DFT results

When the neutral Hf vacancy (site 2 of 3) in Hf2Se3 [P-31c, No. 163] (40-atom supercell) is calculated with r2SCAN, the mean density of states in a window of roughly ±0.4 eV centred on E_F is 0.375 states/eV per atom.

We ran r2SCAN+SOC on Tl substituting for In (next to 10 In and 2 Y) in YIn7 [Fm-3m] (1 in 28) and found that its mean density of states in a window of roughly ±0.4 eV centred on E_F is 0.464 states/eV per atom.

We ran SCAN+rVV10 on a Sn substitutional on In in indium bismuthide (InBi) [P-6m2, No. 187] (1 in every 18 substituted) (remark: doubtful: the cells may differ in a second way, such as a distortion that only some of them made, so their differences needn't come from the stated change) and found that its mean density of states in a window of roughly ±0.4 eV centred on E_F is 0.483 states/eV per atom.

We ran r2SCAN+SOC on a Ba substitutional on Sr in Zn4SrSi3 [P4/mmm, No. 123] (1 in every 4 substituted) and found that its mean density of states in a window of roughly ±0.4 eV centred on E_F is 0.206 states/eV per atom.

When NiCo4Ru4Fe [P4/m, No. 83] is calculated with PBEsol, the mean density of states in a window of roughly ±0.4 eV centred on E_F is 1.369 states/eV per atom, the spin polarization near E_F is -14.32 % and the largest on-site spin moment is 2.561 Bohr magnetons.

We ran PBEsol on a Mn substitutional on Cr in chromium gallium carbide MAX phase (1 in every 16 substituted) and found that its mean density of states in a window of roughly ±0.4 eV centred on E_F is 0.879 states/eV per atom, its spin polarization near E_F is 0.51 %, its net spin magnetic moment per cell is 0.935 Bohr magnetons and its largest on-site spin moment is 1.350 Bohr magnetons.

When a Cd substitutional on Sn in SnGa2Y5 [Fmmm, No. 69] (1 in every 4 substituted) is calculated with HSE06, the mean density of states in a window of roughly ±0.4 eV centred on E_F is 0.710 states/eV per atom.

When the neutral Al vacancy (next to 6 Al, 2 Cu, 3 Mo and 1 W) in Al10Cu2Mo3W [Cmmm, No. 65] (32-atom supercell) is calculated with r2SCAN+SOC, the mean density of states in a window of roughly ±0.4 eV centred on E_F is 0.423 states/eV per atom.

When a neutral Ni-on-Al antisite in UNi4Al [F-43m] (24-atom cell) is calculated with mBEEF, the mean density of states in a window of roughly ±0.4 eV centred on E_F is 1.414 states/eV per atom.

When an In substitutional on Pd (site 1 of 4) in Ag2Pd9Nb [P4/mmm, No. 123] (1 in every 18 substituted) is calculated with HSE06, the mean density of states in a window of roughly ±0.4 eV centred on E_F is 0.509 states/eV per atom.

We ran LDA on neutral Cu on the In site in In2Cu9Ti [C2/m, No. 12] (36-atom supercell) and found that its mean density of states in a window of roughly ±0.4 eV centred on E_F is 0.530 states/eV per atom.

We ran PBEsol on the neutral Sr vacancy in Ga2Zn2SrBa2 [R-3m, No. 166] (28-atom supercell) and found that its mean density of states in a window of roughly ±0.4 eV centred on E_F is 0.873 states/eV per atom.

When Cu substituting for Ga in La4Ga2Al [R-3m] (1 in 8) is calculated with HSE06, the mean density of states in a window of roughly ±0.4 eV centred on E_F is 0.744 states/eV per atom.

When dichromium carbide (Cr2C) [R-3m, No. 166] is calculated with LDA, the mean density of states in a window of roughly ±0.4 eV centred on E_F is 0.851 states/eV per atom.

We ran HSE06 on Cr5V [Cmmm, No. 65] and found that its mean density of states in a window of roughly ±0.4 eV centred on E_F is 0.418 states/eV per atom.

We ran r2SCAN on a P substitutional on S (site 1 of 3) in Nb2PdS6 [C2/m, No. 12] (1 in every 18 substituted) and found that its mean density of states in a window of roughly ±0.4 eV centred on E_F is 0.164 states/eV per atom.

We ran AM05 on a Pt substitutional on Rh (next to 12 Rh) in RhRu [P-3m1, No. 164] (with 25% platinum) and found that its mean density of states in a window of roughly ±0.4 eV centred on E_F is 1.168 states/eV per atom.

We ran AM05 on Au5In2 [C2/c] and found that its mean density of states in a window of roughly ±0.4 eV centred on E_F is 0.277 states/eV per atom.

When a neutral Sc vacancy in ScFeZn4 [F-43m] (24-atom cell) is calculated with PBEsol, the mean density of states in a window of roughly ±0.4 eV centred on E_F is 0.569 states/eV per atom, the spin polarization near E_F is -78.04 %, the net spin magnetic moment per cell is 6.799 Bohr magnetons and the largest on-site spin moment is 2.308 Bohr magnetons.

We ran vdW-DF3-opt2 on BiZrY [I4/mmm, No. 139] and found that its mean density of states in a window of roughly ±0.4 eV centred on E_F is 0.971 states/eV per atom.

We ran SOGGA on Zn3Ni2PtZr3 [P31m, No. 157] and found that its mean density of states in a window of roughly ±0.4 eV centred on E_F is 0.732 states/eV per atom.

When a Sn substitutional on Ga in Ga2CuZr6 [P31m, No. 157] (1 in every 12 substituted) is calculated with optPBE-vdW, the mean density of states in a window of roughly ±0.4 eV centred on E_F is 1.151 states/eV per atom.

We ran OFR2 on Bi2In2Te5 [P-3m1, No. 164] (remark: doubtful) and found that its mean density of states in a window of roughly ±0.4 eV centred on E_F is 0.361 states/eV per atom.

We ran HISS on a neutral Li interstitial in SnW2TaS8 [Imm2, No. 44] (24-atom supercell) (remark: doubtful: the cells may differ in a second way, such as a distortion that only some of them made, so their differences needn't come from the stated change) and found that its mean density of states in a window of roughly ±0.4 eV centred on E_F is 0.181 states/eV per atom.